non-crystalline InGaZnO4, O atom (bonded to 2 In and 1 Zn; 3.45 Å from the defect) at interstitial H (charge +1; as a hydroxyl; nearest metals In at 2.5 Å, In at 2.7 Å, In at 2.7 Å, Ga at 2.7 Å and Ga at 2.8 Å) by r2SCAN meta-GGA (remark: such values missed their lab check; a learned potential made the glass) -> quadrupole coupling C_Q of ¹⁷O 5.61 MHz, field-gradient asymmetry η 0.53